Computed values

[PBEsol+D3] BaCu2As2(101) [I4/mmm], 11.8 Å thick layer: density of states within about 0.2 eV of the Fermi level = 0.485 states/eV per atom
[HSE06@PBE] Mg3STe2(11-20) [P3m1], 6.5 Å thick layer: electron affinity = 2.97 eV
[PET-OMat-S+D3(BJ) (machine-learned potential)] YSc3InN5 [Cm], V_N× (next to 2 In and 4 Sc), 30-atom cell, chemical potentials of the pure elements: defect formation energy = 2.58 eV
[GGA-PBE] Zr3Ga2(100) [P4/mbm], 10.9 Å thick layer: density of states within about 0.2 eV of the Fermi level = 1.281 states/eV per atom
[GGA-PBEsol] baddeleyite-type titania(010), 9.7 Å thick layer: electron affinity = 2.18 eV; vs experiment: TiO2 (phase not stated): electron affinity = 4.2 eV (approximate, solar cell photoanode)
[PW91] Li2MnO2 [P-3m1], (0001) surface, 5.2 Å film: ionization energy = 1.73 eV
[GGA-PBE] NiPt [C2/m], (100) surface, 13.1 Å film: mean distance to the nearest neighbour = 2.597 Å, distance between the film's outermost nuclei = 10.96 Å, shortest distance between two atoms = 2.590 Å
[LDA] TaMo3S5Se3 [P3m1], In_Mo (next to 6 S), 11.1% In substitution: net spin moment of the cell = 0.001 μB, largest spin moment on one atom = 0.000 μB
[HSE] scheelite-type thorium germanate(001), 11.5 Å thick layer: theoretical smallest direct gap = 5.596 eV
[GGA-PBEsol] NiPtF6 [R-3], H_i×, 32-atom cell, chemical potentials of the pure elements: defect formation energy = 0.18 eV
[SevenNet-0 (machine-learned potential)] ZrW3O8 [P1] (remark: doubtful: it relaxed to a cell whose proportions differ from the given one's by over 8%): shear modulus (Hill average) = 45.23 GPa, Young's modulus (Hill average) = 124.5 GPa, highest zone-centre vibration of the computed cell = 569.4 cm⁻¹, Poisson's ratio (Hill average) = 0.376, longitudinal speed of sound in a polycrystal = 5.044 km/s, transverse speed of sound in a polycrystal = 2.247 km/s
[HSE06@PBE] Ge3Si [P63mc], (10-10) surface, 13.7 Å film, hydrogen-capped: ionization energy = 4.67 eV